Simulation summary

Task: estimate the DFT (r2SCAN) result for Tl3Bi3Te5Se [Cm].
Answer: mean distance from the Tl site to its 6 nearest neighbours 3.469 Å

Q: What does DFT (PBEsol) give for Tl4HClBr2 [P2/m]?
A: The mean distance from the Tl site to its 6 nearest neighbours is 3.126 Å.